Simulation summary

| crystal | space group | case | functional | mean distance to the nearest neighbour [Å] | mean distance from the Nb site to its 6 nearest neighbours [Å] |
|---|---|---|---|---|---|
| orthorhombic NbAs (niobium arsenide) | Pnma, #62 | on the lattice of MoAs | r²SCAN | 2.519 | 2.598 |